Computed values

One Kr atom in compacted SiO2 glass (bottleneck of one cell, ring = 8 Si + 8 O, d(bottleneck center–nearest atom) = 1.69 Å in the unperturbed host, guest–host d_min = 2.60 Å for Kr···O) was studied in transition-state theory on r²SCAN+rVV10 (remark: not checked against measurements; the glass is a bond-switching model; uncertain by an order of magnitude or more; a real film may be far more permeable), where its base-10 logarithm of the gas permeability of that cell in mol/(m·s·Pa) at 25 °C in the dilute limit equals -62.1, its base-10 logarithm of the gas permeability of that cell in mol/(m·s·Pa) at 200 °C in the dilute limit equals -44.5, its base-10 logarithm of the gas permeability of that cell in mol/(m·s·Pa) at 400 °C in the dilute limit equals -35.6 and its base-10 logarithm of the gas permeability of that cell in mol/(m·s·Pa) at 900 °C in the dilute limit equals -26.6.